Calculations on GeSi3O8 (Immm, no. 71) (under biaxial strain of +2.25% in the (001) plane) with PBEsol yield a strain energy per atom of 19.41 meV per atom and a mean in-plane stress σ_∥ (positive = tensile) of 16.12 GPa. Calculations on bcc Fe (Im-3m, no. 229) with r2SCAN yield a C12 of 154.2 GPa, a C44 of 99.43 GPa and a largest on-site spin moment of 2.692 μ_B. When Fe (Im-3m) is measured, the C12 is 136 GPa (bcc, single crystal, 298 K), the C44 is 117 GPa (298 K, ambient conditions) and the ordered moment is 2.2 μB (bcc, for Fe, 0 K, neutron diffraction).